First-principles data

We ran PBE on an atomically thin sheet of InSbSeTe2 (isotropic in-plane strain of +3%) and found that its conduction-band effective mass is 0.32 m0.

We ran PBE+D3(BJ) on WSSe (Cm, monoclinic) (biaxial ε∥ = +1.6%, (100) plane) and found that its unit-cell parameter a is 25.47 Å, its unit-cell parameter b is 3.268 Å, its unit cell dimension c is 5.657 Å, its calculated density is 8.532 g/cm³, its average nearest-neighbor distance is 2.460 Å and its shortest W–neighbor distance in the first coordination shell is 2.413 Å.

We ran PBEsol on Co2PBr (P-6m2) and found that its average vF is 2.101 10⁵ m/s.

When Ga5BN3P3 (Cm, monoclinic) is calculated with MACE-MPA-0 (machine-learned potential), the ΔHf is -0.15 eV/atom.

When AgYSTe (R3m) is calculated with SCAN, the conduction-band effective mass is 0.98 m0.

We ran HSE06 on CSi2O6 (C222, orthorhombic) (at 2 GPa) and found that its calculated minimum direct band gap is 8.059 eV.

When ordered In0.5Ga0.5P0.5As0.5 (I212121, orthorhombic) (-1.5% uniaxial deformation along [010], cell otherwise fixed) is calculated with PBE, the strain energy per atom is 1.566 meV atom⁻¹ and the σ (uniaxial, tension positive) is -1.368 GPa.

In the lab, unstrained GeO2 (phase not stated) shows a density of 4.28 g/cm³. When GeO2 (C2221) (+2% biaxial strain in the (001) plane) is calculated with PBEsol, the unit-cell parameter a is 5.135 Å, the unit-cell parameter b is 9.207 Å, the unit cell dimension c is 8.579 Å, the calculated density is 3.427 g/cm³, the average nearest-neighbor distance is 1.740 Å and the shortest O–neighbor distance in the first coordination shell is 1.726 Å.